First-principles data

Compound, Space group, Theory, Magnetic moment [μB per atom]
GdCuOSe, P4/nmm, r2SCAN, 1.75
HfVPtS6, "P3m1, #156", PBEsol+SOC, 0.12
Fe2As2O7, "C2/m, #12", optB86b-vdW, 0.73
Co3In2B2, "Cmmm, #65", HSEsol, 0.49